Calculated properties

GGA-PBEsol gives a neutral N-on-Ga antisite in ScGaN2 (R-3m) (28-atom cell, from the pure elements) a formation energy of 5.22 eV.
PET-MAD-S 1.6 (machine-learned potential) predicts that neutral Al$_{Si}$ in tetragonal SiAl$_{7}$ (#123) (Si-rich limit, 32-atom supercell) has a formation energy of -0.71 eV.
PET-OMAD-S (machine-learned potential) gives a neutral B interstitial in MoAl12 (Im-3) (26-atom cell, Mo-rich) a formation energy of 0.80 eV.
DFT-LDA gives a neutral Te-on-Sn antisite (next to 6 S) in Sn2S3Te (P3m1) (24-atom cell, from the pure elements) a formation energy of 1.50 eV.
rev-vdW-DF2 gives neutral V$_{Si}$ (site 3 of 3) in trigonal ordered Ge$_{0.625}$Si$_{0.375}$ (#156) (Ge-rich limit, 32-atom supercell) (remark: doubtful: it includes the strain energy of another functional's geometry) a formation energy of 2.01 eV.
GGA-PBEsol gives a neutral Al vacancy in BAlP2 (R3m) (28-atom cell, from the pure elements) a formation energy of 2.17 eV.
rev-vdW-DF2 gives neutral V$_{Te}$ (site 4 of 4) in hexagonal ordered W$_{0.25}$Mo$_{0.75}$Te$_{2}$ (#187) (36-atom cell, μ$_{i}$ = μ$_{i}$(pure element)) a formation energy of 2.32 eV.
r2SCAN meta-GGA predicts that neutral O$_{i}$ in tetragonal TaSiAs (#129) (24-atom cell, μ$_{i}$ = μ$_{i}$(pure element)) (remark: doubtful: it includes the strain energy of another functional's geometry) has a formation energy of 0.09 eV.
PET-OMAD-S (machine-learned potential) gives neutral Ir$_{i}$ in Ir (27-atom cell, μ$_{i}$ = μ$_{i}$(pure element)) a formation energy of 11.98 eV.
GGA-PBE predicts that neutral H$_{i}$ in tetragonal Pt (#139) (-1% biaxial (001) strain, 27-atom supercell, elemental reference states) (remark: doubtful) has a formation energy of 0.66 eV.
optB88-vdW predicts that neutral Mo$_{Se}$ (site 2 of 4) in trigonal Mo$_{3}$TaS$_{4}$Se$_{4}$ (#156) (36-atom cell, μ$_{i}$ = μ$_{i}$(pure element)) (remark: doubtful: it includes the strain energy of another functional's geometry) has a formation energy of 4.01 eV.
SevenNet-0 (machine-learned potential) predicts that a neutral Al vacancy (3-fold site) in ScAl3C3 (P63/mmc) (42-atom cell, from the pure elements) has a formation energy of 4.97 eV.
MACE-MPA-0+D3(BJ) (machine-learned potential) predicts that neutral Ga$_{i}$ in trigonal ordered In$_{0.25}$Ga$_{0.75}$Se$_{0.75}$S$_{0.25}$ (#156) (32-atom cell, μ$_{i}$ = μ$_{i}$(pure element)) has a formation energy of 0.52 eV.
GGA-PBEsol gives neutral C$_{i}$ in zinc-blende SiC (Si-rich limit, 54-atom supercell) a formation energy of 7.27 eV.
SCAN gives a neutral Mo-on-S antisite (next to 2 Mo and 1 Re) in Mo2VReS8 (Pmm2) (24-atom cell, from the pure elements) (remark: doubtful: it includes the strain energy of another functional's geometry) a formation energy of 2.81 eV.
PET-OMat-S (machine-learned potential) gives a neutral H interstitial in Fe (I4/mmm) (32-atom cell, from the pure elements) (remark: doubtful) a formation energy of 0.17 eV.